{"formula": "LaNiScS₃", "sg": "P2₁/m", "xc": "r²SCAN", "electrons per atom (filled shells, La 5d)": 1.9, "electrons per atom (filled shells, La 4f)": 0.2, "band centre from the Fermi level (filled shells, La 4f) [eV]": -2.70, "electrons per atom (filled shells, Ni 3d)": 8.9, "band centre from the Fermi level (filled shells, Ni 3d) [eV]": -1.71, "electrons per atom (filled shells, Sc 3d)": 1.8}
{"formula": "Ni₄Pt₃Zn", "sg": "C2", "xc": "r²SCAN", "electrons per atom (filled shells, Ni 3d)": 8.8, "band centre from the Fermi level (filled shells, Ni 3d) [eV]": -2.01, "electrons per atom (filled shells, Pt 5d)": 9.1, "band centre from the Fermi level (filled shells, Pt 5d) [eV]": -3.73, "electrons per atom (filled shells, Zn 3d)": 10, "band centre from the Fermi level (filled shells, Zn 3d) [eV]": -7.39}
{"formula": "Tl₂Cu₂HfS₄", "sg": "C2/m", "xc": "r²SCAN", "electrons per atom (filled shells, S 3p)": 4.8, "band centre from the valence band top (filled shells, S 3p) [eV]": -3.73}
{"formula": "C7H15NO3", "sg": "P21", "xc": "r2SCAN+rVV10", "electrons per atom (filled shells, N 2p)": 2.4, "band centre from the valence band top (filled shells, N 2p) [eV]": -6.09}
{"formula": "ScNbPt₆", "sg": "P4/mmm", "xc": "r²SCAN", "electrons per atom (filled shells, Sc 3d)": 1.8, "band centre from the Fermi level (filled shells, Sc 3d) [eV]": -3.72, "electrons per atom (filled shells, Nb 4d)": 4.0, "band centre from the Fermi level (filled shells, Nb 4d) [eV]": -4.33, "electrons per atom (filled shells, Pt 5d)": 8.9, "band centre from the Fermi level (filled shells, Pt 5d) [eV]": -4.07}
{"formula": "Cr₂P₄O₁₃", "sg": "P2₁/c", "xc": "r2SCAN+U", "electrons per atom (filled shells, Cr 3d)": 4.0, "band centre from the valence band top (filled shells, Cr 3d) [eV]": -2.35, "electrons per atom (filled shells, P 3p)": 1.1, "band centre from the valence band top (filled shells, P 3p) [eV]": -6.44, "electrons per atom (filled shells, O 2p)": 5.0, "band centre from the valence band top (filled shells, O 2p) [eV]": -3.84}
{"formula": "Ba₄Sn₂O", "sg": "P2₁/m", "xc": "r²SCAN", "electrons per atom (filled shells, Ba 5p)": 5.9, "band centre from the Fermi level (filled shells, Ba 5p) [eV]": -14.26, "electrons per atom (filled shells, Sn 5s)": 1.7, "band centre from the Fermi level (filled shells, Sn 5s) [eV]": -6.77, "electrons per atom (filled shells, Sn 5p)": 3.8, "band centre from the Fermi level (filled shells, Sn 5p) [eV]": -1.34}
{"formula": "Ac₂IrHg", "sg": "R3̄m", "xc": "r²SCAN", "electrons per atom (filled shells, Ac 6d)": 2.2, "band centre from the Fermi level (filled shells, Ac 6d) [eV]": -2.29, "electrons per atom (filled shells, Ac 5f)": 0.4, "band centre from the Fermi level (filled shells, Ac 5f) [eV]": -2.11, "electrons per atom (filled shells, Ir 5d)": 8.0, "band centre from the Fermi level (filled shells, Ir 5d) [eV]": -2.36}